When the aqueous [MoF$_{6}$]³⁻ ion (octahedrally coordinated, quartet spin state) is calculated with ωB97M-V/SMD//B3LYP-D4 with no outer waters, the WBO(Mo–F) is 0.40.
When a shorted capacitor of tetragonal (P4mm) PbZr0.5Ti0.5O3 (001) between Ag(001) electrodes (17 cation planes thick, ending in PbO, ordered alloy, fcc Ag strained to fit the film, single domain) is calculated with r2SCAN+rVV10 (remark: this method missed its lab check; an interface reacted; includes any change in the interface's bonding), the electron barrier change ΔΦ$_{n}$ upon polarization switching (away from the electrode minus toward it) is 0.31 eV, the electron barrier change ΔΦ$_{n}$ upon switching, scaled to the thick-film limit (polarization away from the electrode minus toward it) is 0.32 eV and the effective screening length of the metal–ferroelectric interface is 0.017 Å.
When GeH$_{2}$(OH)$_{2}$ → GeH$_{2}$(OH) + OH (gas phase) is calculated with B2GP-PLYP-D3(BJ)//ωB97X-D3(BJ) (remark: not checked against measurements), the D_0 is 4.47 eV.
We ran RPBE//rev-vdW-DF2 on the reaction SiCl2N(C(CH3)(NCH3))(CH3)* → SiClN(C(CH3)(NCH3))(CH3)* + Cl* on Si-terminated MnP-type RhSi(011) (axes b < a < c) (remark: not checked against measurements) and found that its ΔE$_{r}$ (each adsorbed species calculated separately) is -0.77 eV.
We ran RPBE on gallium nitride (GaN) (space group P6$_{3}$mc, #186) (WZ, (10$\bar{1}$0)[$\bar{1}$2$\bar{1}$0] shear loading, other σ$_{ij}$ = 0) and found that its τ$_{true}$(γ = 1.4%) is 1.44 GPa, its τ$_{true}$(γ = 3.5%) is 3.57 GPa, its τ$_{true}$(γ = 7%) is 6.98 GPa, its τ$_{true}$(γ = 10.5%) is 10.1 GPa, its τ$_{true}$(γ = 14%) is 12.9 GPa and its τ$_{true}$(γ = 17.5%) is 15.2 GPa.
We ran PBEsol on rescaled r2SCAN geometries on the C interstitial in purple plague (AuAl$_{2}$) (space group Fm$\bar{3}$m, #225) (lowest-energy site, C coordinated by 4 Al and 1 Au, C from CH$_{4}$ with H$_{2}$ as by-product) (remark: not checked against measurements) and found that its energy of solution ΔE$_{sol}$ (ZPE not included) is 4.62 eV and its E$_{sol}$ incl. r2SCAN ZPE is 4.07 eV.
We ran r2SCAN+rVV10 on wurtzite-structure ZnO with 8.33% of its cation sites occupied by Be ((0001) film, ε$_{xx}$ = ε$_{yy}$ = -3%, single SQS cell (Zn$_{44}$Be$_{4}$O$_{48}$)) and found that its density ρ is 5.869 g/cm^3, its effective polar phonon frequency perpendicular to c is 438 cm-1 and its effective frequency of polar phonons polarised along c is 444 cm-1.
We ran PW6B95-D3(BJ)//ωB97X-D3(BJ) on gaseous Mo(SiHCl2)Cl3 (remark: the singlet is spin-contaminated, so the true gap may be twice this) and found that its singlet–triplet gap (E$_{S}$ − E$_{T}$) is 32.6 kJ/mol.
When a pseudomorphic Al film on monolayer WSe$_{2}$ is calculated with r2SCAN+rVV10, the lattice mismatch strain with respect to the film's own fcc (111) (positive for a film in tension) is 17.0 %.
When one Au atom on a free-standing 1H-WSe$_{2}$ monolayer with a top-bottom Se vacancy pair at the closest possible separation (landing site, 79 atoms in the sheet supercell) is calculated with r2SCAN+rVV10, the HOMO energy relative to the vacuum level on the atom's side is -4.44 eV and the lowest unoccupied molecular orbital (LUMO) energy with respect to the vacuum on the atom's side of the sheet is -4.00 eV.
When a Pt-for-Si substitution in zinc-blende GeSi is calculated with DD-RSH-CAM, the highest stable charge state is 1 e and the q$_{min}$ (lowest stable charge state) is -1 e.
We ran DFT-r2SCAN on an Li atom dissolved interstitially in amorphous Al$_{3}$O$_{3}$N (q = +1, cell-to-cell mean) (remark: a learned potential made the glass) and found that its Bader charge of Li in the initial state of the migration is 0.90 e, its N↑ − N↓ in the initial state of migration is 0 μ_B, its nearest-neighbor distance of Li in the initial state of migration is 1.90 Å and its initial-state strain energy of the glass matrix for migration is 0.70 eV.
We ran HSE06 on r2SCAN geometries on an extra Zn atom in organosilicate glass (SiCOH) with two methyl groups to three Si (charge +1, Fermi level at mid-gap, mean over cells' lowest sites) (remark: not checked against measurements; the glass is a bond-switching model) and found that its solution energy (atomic Zn reference) is 1.10 eV.
When the reaction CH3C(CH2)CH2* → CH3C(CH)CH2* + H* on Mo(110) is calculated with optB88-vdW//rev-vdW-DF2 (remark: not checked against measurements), the ΔE$_{r}$ (each adsorbed species calculated separately) is -0.37 eV.
We ran HSE06 on r2SCAN+rVV10 geometries on the WSe$_{2}$/H-MoSTe heterobilayer (AbA CbC stacking, Janus layer S–Mo–Te, all listed bottom to top) (registry given bottom first, anions in caps, strained to a shared lattice constant a) (remark: not checked against measurements) and found that its E$_{VBM}$(Γ) − E$_{vac}$ (top side) is -3.926 eV, its layer 1 contribution to the VBM (layers counted from the bottom) is 67 %, its layer 2 contribution to the VBM (layers counted from the bottom) is 33 %, its conduction band minimum at 0.56 of the way along Γ–K relative to the top vacuum level is -3.129 eV, its contribution of layer 1 from the bottom to the conduction band minimum is 2 % and its contribution of layer 2 from the bottom to the conduction band minimum is 98 %.
When tetragonal (P42/nmc) ZrO2 with Sr on 6.25% of the cation sites and compensating vacancies on 3.12% of the O sites, with the dopants filling adjacent cation planes in turn, normal to the polar phase's c axis (stress-free, Zr30Sr2O62 cell) is calculated with DFT-PBEsol (remark: not checked against measurements; the tetragonal cell is distorted, and is tetragonal only on average), the smallest pseudocubic lattice constant is 5.117 Å, the middle pseudocubic lattice parameter is 5.136 Å and the longest cell edge in the pseudocubic setting is 5.160 Å.
When a Zn atom (bonded to 3 O and 1 H; to 4 O without the defect; 1.78 Å from the defect) at an O vacancy holding one H (charge -1; as H on metal; the missing O was bonded to 2 In, 1 Ga and 1 Zn; nearest metals Zn at 1.9 Å, Ga at 2.0 Å, In at 2.6 Å, In at 2.8 Å and Ga at 3.2 Å) in amorphous InGaZnO4 of low density (5.53 g/cm³) is calculated with DFT-r2SCAN (remark: not checked against measurements; a learned potential made the glass; metals trap two of the electrons, and in HSE06 such forms are almost never as stable as charge +1; without the cell's charged background, about 0.2 eV higher per unit of positive charge; with the core hole its sign may differ), the initial-state chemical shift of the Zn 1s binding energy from its mean in the defect-free film is 0.87 eV and the defect-induced initial-state shift in the Zn 1s binding energy of the same atom is 0.84 eV.
We ran DFT-PBEsol on the hcp-Ti(0001)/bcc-W(110) interface (bottom → top, 14:15 surface cells, ε$_{max}$ = 1%, close-packed rows ∥) (remark: the same calculation in r2SCAN missed its lab check; an idealized interface) and found that its Ti/W work of adhesion, Ti lower and W upper is 5.53 J m-2.
When TiO$_{2}$ in the rutile structure with Ti partially replaced by Ca and Ta (1 and 2, respectively, in 16 formula units) (lowest-energy configuration found, relaxed to zero stress, space group P1, ideal rutile axes with a ≤ b, single domain at 0 K and constant strain) is calculated with r2SCAN+rVV10 with PBEsol's Born charges and ε∞ (remark: this method missed its lab check; the rutile cell can't hold a distortion that may lower it; functionals disagree on how polar it is; the cell is polar, so this may be a frozen ferroelectric's response; undoped rutile TiO2 comes out much too soft), the effective dielectric constant along the c axis over a ±1 MV/cm field range is 284, the electric polarisation induced by a 1 MV/cm field in the less polarisable sense of the c axis is 18.67 μC/cm², the stored energy density U for a 1 MV/cm field in the less polarizable sense of the c axis is 8.82 J/cm³, the P$_{ind}$ (1 MV/cm, c axis, softer polarity) is 31.41 μC/cm² and the c-axis energy storage density (ESD) at 1 MV/cm for the softer polarity is 16.95 J/cm³.
We ran r2SCAN-D4//PBE0-D3(BJ) on the gas-phase reaction ZrCl3(OiPr) → ZrCl3(OH) + propene (remark: not checked against measurements) and found that its enthalpy of reaction at 298 K is 84.9 kJ/mol.
When tungsten (W) (space group Im$\bar{3}$m, #229) is calculated with r2SCAN + transition-state theory with r2SCAN vibrations (remark: this method missed its lab check on diffusion in compounds, but not in pure metals), the local Arrhenius slope at 300 °C, as an activation energy, of the net-transport (not tracer) diffusivity of W is 5.50 eV, the lg D of W at 100 °C, mass-transport diffusivity rather than tracer diffusivity, D in cm² s⁻¹ is -75.5, the lg D of W at 300 °C, mass-transport diffusivity rather than tracer diffusivity, D in cm² s⁻¹ is -49.6, the lg D of W at 400 °C, mass-transport diffusivity rather than tracer diffusivity, D in cm² s⁻¹ is -42.4, the pre-exponential factor of the net-transport (not tracer) diffusion coefficient of W is 0.05 cm²/s and the activation volume ΔV* of the net-transport diffusion coefficient of W (not the tracer coefficient) is 0.69 atomic volumes.
We ran DD-RSH-CAM on a C-for-N substitution in InAl$_{7}$N$_{8}$ (space group Cm, #8) (atomically ordered alloy, substitution at the 2a Wyckoff site, 4 neighbouring Al atoms, average site–Al distance 1.92 Å) (remark: this method missed its lab check) and found that its E(0/+1) - E$_{VBM}$ is 0.93 eV, its E$_{CBM}$ - E(0/+1) is 4.30 eV, its E(-1/0) - E$_{VBM}$ is 2.12 eV and its E$_{CBM}$ - E(-1/0) is 3.11 eV.
We ran HSE06 on r2SCAN+rVV10 geometries on aluminum and tantalum co-doped Hf$_{0.5}$Zr$_{0.5}$O$_{2}$, antipolar orthorhombic phase (Pbca), at 6.25% and 6.25% of cation sites, respectively (fully relaxed, single Hf$_{14}$Zr$_{14}$Al$_{2}$Ta$_{2}$O$_{64}$ SQS) (remark: not checked against measurements) and found that its E − E_Pca2_1 is 13.4 meV per formula unit.
We ran PBEsol ΔSCF on r2SCAN+rVV10 geometries on an S atom (bonded to 2 H, and to Ni of the surface) of intact adsorbed H2S on bare NiAl(110) surface (surface coverage 1.08 nm⁻²) (remark: not checked against measurements) and found that its work-function-corrected S 2p3/2 binding energy shift vs. S with 2 bonded H neighbours in H$_{2}$S vapour (Φ of the adsorbate-free surface added) is -1.45 eV.